DFT results

KAgC2 (P4/mmm), -2.25% biaxial strain in the (110) plane, other dimensions held / r²SCAN+D3(BJ)-ATM / elastic strain energy: 14.23 meV/atom / half-trace of the in-plane stress tensor (compression negative): -4.624 GPa
hexagonal Ti4InC2P (P-6m2) / r²SCAN / volume: 13.8 Å³/atom
Si7Ge5P16 (P1) / PET-MAD-S 1.6 (machine-learned potential) / bulk modulus K: 60 GPa
tetragonal Cd4Co (I4/m), (001) in-plane biaxial strain of +0.75% / GGA-PBEsol / frequency of the lowest Γ-point optical mode (negative values denote imaginary frequencies): 52.50 cm⁻¹